DFT results

orthorhombic InNbO4 [Pnc2], neutral In antisite on the Nb site, calculated in a cell of 24 atoms | r2SCANh | calculated width of the largest electronic gap close to EF 3.084 eV | calculated energy of the lowest unoccupied state relative to the highest occupied state 1.317 eV | cell spin magnetic moment 2 μB | maximum local spin moment 0.792 μB